Calculated properties

With GW (G0W0 from HSE06), we obtain for Cu2CdSnTe3S [Cm] a calculated smallest valence-to-conduction band separation at the same k-point of 0.93 eV, a calculated E_gap with SO coupling of 0.87 eV and a calculated minimum vertical band gap in the presence of SOC of 0.87 eV. With hybrid DFT (HSE06), we obtain for substitutional cerium on the zinc site in ZnWN2 [P63/mmc] (remark: further charges may be stable) a (2+/+) defect level above the top of the valence band of 0.24 eV and a (2+/+) defect level below the bottom of the conduction band of 0.72 eV. With r2SCAN+SOC, we obtain for Co2RhIr [P4mm] a magnetic anisotropy constant K of 4.29 MJ/m³ and a magnetocrystalline energy of 0.67 meV per magnetic atom. Calculations on Ag2MnGeS4 [I-42m] with r2SCAN+SOC yield a Mn orbital moment for magnetization along [012] of 0.005 Bohr magnetons and an orbital contribution to the Mn magnetic moment with spins oriented along the a axis of 0.003 Bohr magnetons. Calculations on antiperovskite Sc3PbB with HSE06+SOC yield an intrinsic Seebeck coefficient at 300 K with DOS scattering of -32 μV/K, an intrinsic Seebeck coefficient at 600 K with DOS scattering of -17 μV/K and an intrinsic Seebeck coefficient at 900 K with DOS scattering of 2 μV/K. Calculations on a germanium antisite on the silicon site in Zn2GeSiN4 [I-4] (Δμ from equilibrium with the host's decomposition products) with r2SCAN with HSE06 band edges yield a formation energy E_f of the defect with charge 0 for a Fermi level at the top of the valence band of 0.07 eV. With r2SCAN with HSE06 band edges, we obtain for interstitial boron in 3C-silicon carbide [F-43m] (growth conditions most conducive to defect formation) (remark: further charges may be stable) a formation energy with the Fermi level at midgap of 4.50 eV. With r2SCAN with HSE06 band edges, we obtain for a cadmium vacancy in chalcopyrite cadmium silicon phosphide a no. of unpaired electrons for defect charge 0 of 0.00. With hybrid DFT (HSE06), we obtain for tetragonal ZnGeAs2 (101) on a tetragonal AgInS2 (101) substrate, fit 2 (remark: this method missed its lab check) a valence band offset of ZnGeAs2 with respect to AgInS2 of 0.43 eV and a conduction band offset of ZnGeAs2 with respect to AgInS2 of 0.02 eV. Calculations on Ba5AuI5 [C2/m] with r2SCAN+rVV10 yield a nearest-neighbour Ba–Au distance of 3.17 Å and a nearest-neighbour Ba–I distance of 3.46 Å. Calculations on NaHgAlCl6 [C2] with r2SCAN+rVV10 yield a magnitude of e²qQ/h at the Hg site of 562 MHz and a max. NQR freq. (Hg) of 281 MHz. With r2SCAN+rVV10 with HSE06 band edges, we obtain for cubic ZnAl2O4 (100) on a rhombohedral NaInSe2 (10-14) substrate (remark: this method missed its lab check) a valence band offset of ZnAl2O4 with respect to NaInSe2 of -1.75 eV. With r2SCAN+U shifted to the HSE06 gap, we obtain for Ca2VWO6 [I4/m] a calculated excess of the optical onset over the energy gap of 0.18 eV, an energy at which direct absorption first reaches 10 per micrometre of 1.33 eV, a direct-transition absorption coefficient α(589 nm) of 21 per μm and a photovoltaic efficiency limit of a 0.5 μm film from direct optical transitions of 25.1 %. With DFT (r2SCAN), we obtain for BiCu2NpO2S2 [P4mm] a net spin moment of 0.50 μB per atom. Calculations on Y3Mg2RhIr2Zn [Amm2] with DFT (r2SCAN) yield a V_zz(Ir) of 15.4 ×10²¹ V/m², an EFG asymmetry parameter η at the Ir site of 0.47, a magnitude of e²qQ/h at the Ir site of 305 MHz and a max. NQR freq. (Ir) of 158 MHz. Calculations on SrIr2Zn3 [Cmcm] with DFT (r2SCAN) yield a magnitude of e²qQ/h at the Ir site of 746 MHz and a max. NQR freq. (Ir) of 378 MHz. With DFT (r2SCAN), we obtain for MgCr2Al10 [Cmcm] a Curie temperature of 596 K, a mean-field transition temperature T_MF of 815 K, a Curie–Weiss temperature of 815 K, a stiffness constant D in the magnon dispersion E = Dq² of 586 meV Å² and an A_exch of 5.7 pJ/m. Calculations on Bi on La's site in amorphous LaAlO3 (mean over sites, Fermi level at the valence band's top, against rhombohedral Bi and double hcp La) with DFT (r2SCAN) (remark: the same calculation in HSE06 failed its lab check; a learned potential made the glass) yield a formation energy of the defect with charge +1 of 6.09 eV, a formation energy of the defect with charge 0 of 6.23 eV and a formation energy of the defect with charge -1 of 9.47 eV. With r2SCAN+rVV10, we obtain for a cubic PbTiO3 (100)/tetragonal AlInP2 (001) [zincblende (100)] junction a W_sep of 1.85 J/m², a shortest nearest-neighbor distance across the interface of 1.82 Å and a dipole potential step across the interface of -1.11 eV. With r2SCAN+SOC, we obtain for CoNi2Pt8 [C2/m] a magnetic anisotropy constant K of 1.04 MJ/m³, a magnetocrystalline energy of 0.34 meV per magnetic atom, an anisotropy field of 5.2 T, a magnetic hardness parameter of 2.28 and a theoretical maximum energy product of 50 kJ/m³. With DFT (r2SCAN), we obtain for La6RhIr [P-31c] a V_zz(Ir) of 0.54 ×10²¹ V/m², an EFG asymmetry parameter η at the Ir site of 0.00, a magnitude of e²qQ/h at the Ir site of 10.6 MHz and a max. NQR freq. (Ir) of 5.29 MHz. Calculations on SiGe (110) contacted by YAg with DFT (r2SCAN) yield an interfacial energy of -0.83 J/m². With r2SCAN+rVV10, we obtain for C15H10Br2ClHgN3O [P-1] a V_zz(Hg) of -45.8 ×10²¹ V/m², an EFG asymmetry parameter η at the Hg site of 0.71, a magnitude of e²qQ/h at the Hg site of 429 MHz, a max. NQR freq. (Hg) of 232 MHz and an EFG asymmetry parameter η at the O site of 0.15. Calculations on a scandium antisite on the aluminum site in ScAl3N4 [Cm] (site at 0.75 0 0.42, multiplicity 2, Wyckoff letter a) with r2SCAN with HSE06 band edges yield a (0/-) defect level below the bottom of the conduction band of 0.05 eV. Calculations on Sr2PdAuIn4 [Amm2] with DFT (r2SCAN) yield a magnitude of e²qQ/h at the Au site of 132 MHz and a max. NQR freq. (Au) of 75.9 MHz. Calculations on orthorhombic CdP2 (100) on an α-NaFeO2-type KBiS2 (10-14) substrate with r2SCAN+rVV10 with HSE06 band edges (remark: this method missed its lab check) yield a conduction band offset of CdP2 with respect to KBiS2 of 1.61 eV. Calculations on tetragonal Ba4Sb2O (101) on a trigonal CaMg2Bi2 (0001) substrate with r2SCAN+rVV10 with HSE06 band edges (remark: this method missed its lab check) yield a valence band offset of Ba4Sb2O with respect to CaMg2Bi2 of -0.70 eV. Calculations on the 193Ir Mössbauer spectrum of CaRhIrAs2 [I-4m2] with DFT (r2SCAN) yield an Ir quadrupole splitting of 0.60 mm/s, a V_zz(Ir) of 3.86 ×10²¹ V/m² and an EFG asymmetry parameter η at the Ir site of 0.00. With DFT (r2SCAN), we obtain for BaAg2GeS4 [I222] a u_rms(Ge) along a at 298 K of 0.092 Å, a square root of the b-axis mean-square displacement of Ge at 298 K of 0.099 Å, a root-mean-square displacement of germanium along the c axis at 298 K of 0.102 Å, a u_rms(S) along a at 298 K of 0.106 Å, a square root of the b-axis mean-square displacement of S at 298 K of 0.111 Å and a root-mean-square displacement of sulfur along the c axis at 298 K of 0.121 Å. With DFT (r2SCAN), we obtain for a neutral yttrium vacancy in YMg4Cu [Cmmm] (Wyckoff site 4g, x = 0.3, y = 0, z = 0, yttrium-rich environment) an E_f (unrelaxed) of 3.11 eV. Calculations on a pair made of substitutional silicon on the aluminum site and an oxygen vacancy in θ-alumina [C2/m] with hybrid DFT (HSE06) yield a (+/0) defect level above the top of the valence band of 5.49 eV, a (+/0) defect level below the bottom of the conduction band of 1.08 eV, a (0/-) defect level above the top of the valence band of 6.02 eV and a (0/-) defect level below the bottom of the conduction band of 0.56 eV. Calculations on AuScS2 [R-3m] with DFT (r2SCAN) yield a V_zz(Au) of -47.1 ×10²¹ V/m², an EFG asymmetry parameter η at the Au site of 0.00, a magnitude of e²qQ/h at the Au site of 623 MHz and a max. NQR freq. (Au) of 312 MHz.